Cd3SeS2(100) (Fdd2), Cd3SeS2-terminated, with Cd3SeS2 beneath, from the bulk band edges by HSE => conduction band minimum below the vacuum level 4.62 eV
AgPdRhO4 (Imma), (110) surface, ending in 2 O over PdRh, from the bulk band edges by r²SCAN => conduction band minimum below the vacuum level 5.32 eV
ZnIn2SnSb4(110) (I-42m), Sb-terminated, with 2 In beneath, from the bulk band edges by HSE => conduction band minimum below the vacuum level 4.33 eV
GaIrS(011) (Pmn21), terminated by a half layer of Ga, with S beneath, from the bulk band edges by HSE => conduction band minimum below the vacuum level 3.68 eV